Computed values

| Formula | Symmetry | Case | Functional | Remark | Result | observed |
|---|---|---|---|---|---|---|
| BaCaAlAu2 | I-4m2 | - | HSE12s | - | computed band gap E_g 0.00 eV | - |
| LaLuCu2O2Te2 | P4mm | - | HSE06 | without LO-TO splitting | highest optical phonon frequency at Γ 455 cm^-1 | - |
| Ba2LaTaO6 | R-3 | - | r2SCAN | - | static k value 45.0 | Ba(La0.5Ta0.5)O3 (alloy): static permittivity = 37 (ceramic, microwave frequency) |
| TiNbSi2 | C2/m | - | HSE06 | doubtful: it includes the strain energy of another functional's geometry | formation energy -0.49 eV atom⁻¹ | - |
| Hf3Te2 | No. 139 | +1.5% biaxial strain parallel to (001) | r2SCAN+D3(BJ) | - | (001) out-of-plane strain -0.827 % | - |
| Ti2TaNbN4 | I4/mmm | - | HISS+SOC | - | DOS near E_F (about ±0.2 eV) 0.338 states/eV per atom | - |
| MnZn3Te4 | P-42m | +1.6% biaxial strain in the (110) plane, other dimensions held | PBEsol+DMFT | - | maximum PM-phase persistent d-shell moment 4.829 μB; largest equal-time local magnetic moment of any d shell 4.847 μB | - |
| LiScTe2 | P3m1 | - | r2SCAN | - | computed band gap E_g 1.11 eV | - |
| CdLi2SiSe2Te2 | No. 5 | - | SevenNet-0 (machine-learned potential) | without LO-TO splitting | highest optical phonon frequency at Γ 413 cm^-1 | - |
| Sc4Zn3Si | R-3m | - | HSE06 | - | computed band gap E_g 0.00 eV | - |
| Ti4PtLi | P4/mmm | -2.4% biaxial strain in the (110) plane | r2SCAN+SOC | - | DOS near E_F (about ±0.2 eV) 0.535 states/eV per atom; strain energy 8.838 meV/atom; ⟨σ_∥⟩ (tension positive) -3.672 GPa | - |
| Cu4Hg | No. 87 | - | PBEsol | without LO-TO splitting | highest optical phonon frequency at Γ 203 cm^-1 | - |
| TaHf3S6Se2 | No. 12 | - | LDA | - | DOS near E_F (about ±0.4 eV) 0.342 states/eV per atom | - |
| AlY4Mg3 | No. 123 | - | MACE-MPA-0 (machine-learned potential) | - | bulk modulus B_0 46 GPa | - |
| Pb6SSe5 | No. 12 | -0.5% biaxial strain parallel to (100) | HSE06 | - | mean atomic volume 28.8 Å³/atom | - |
| Ir10VTa | No. 12 | - | r2SCAN | - | mean separation ⟨d⟩ between vanadium and its 12 closest neighbors 2.700 Å; mean separation ⟨d⟩ between tantalum and its 12 closest neighbors 2.723 Å | - |
| SnAlAgS4 | No. 82 | +0.8% biaxial strain parallel to (001) | PBEsol | - | mean atomic volume 23.3 Å³/atom | - |
| SnCuNi2 | No. 139 | +1% biaxial strain parallel to (001) | SCAN+rVV10 | - | DOS near E_F (about ±0.2 eV) 0.545 states/eV per atom; average Fermi velocity 5.333 10⁵ m/s; strain energy 0.914 meV/atom; ⟨σ_∥⟩ (tension positive) 0.396 GPa | - |
| CuRb5Sb2 | No. 166 | - | r2SCAN | - | lowest zone-centre optic mode frequency (negative when imaginary) 32.94 cm^-1 | - |
| V2WC2 | No. 166 | - | HSE06 | - | bulk modulus B_0 283 GPa | - |
| HfSb2 | No. 129 | under +4.5% shear between [110] and [001] | r2SCAN | - | DOS near E_F (about ±0.2 eV) 0.324 states/eV per atom; strain energy 3.742 meV/atom; shear stress τ 1.181 GPa | - |
| cubic perovskite MoBaO3 | No. 221 | +3.6% biaxial strain parallel to (001) | TPSS | - | mean atomic volume 14.0 Å³/atom | - |
| Sc3Ag2Zn | P4/mmm | on the lattice of Sc3Cu2Zn | r2SCAN | - | lowest zone-centre optic mode frequency (negative when imaginary) 93.18 cm^-1 | - |
| CsKNaSb | P-3m1 | - | LDA | - | mean atomic volume 37.8 Å³/atom | - |
| ordered Si0.5Ge0.5 | No. 156 | - | GFN1-xTB (tight binding) | - | computed smallest direct gap 1.141 eV | - |
| AgMgRhH6 | F-43m | - | r2SCAN | - | mean atomic volume 8.6 Å³/atom | - |
| Ti4Al3 | P6/mmm | +3% shear strain between [1-100] and [0001] | PBEsol | without LO-TO splitting | highest optical phonon frequency at Γ 500 cm^-1 | - |
| Ni4CuRh3 | No. 123 | - | PBEsol | without LO-TO splitting | highest optical phonon frequency at Γ 279 cm^-1 | - |
| HfCu2Al | P63/mmc | - | HISS | - | computed band gap E_g 0.00 eV | - |
| ordered PbS0.2Te0.8 | No. 160 | - | vdW-DF-cx | - | hole conductivity effective mass (directional harmonic mean) 0.674 m_e | - |
| BaCaPBr | R3m | on the lattice of BaCaPCl | HSE06 | - | computed band gap E_g 1.99 eV | - |
| Ta2Pd | I4/mmm | - | optB86b-vdW | - | lowest zone-centre optic mode frequency (negative when imaginary) 91.84 cm^-1 | - |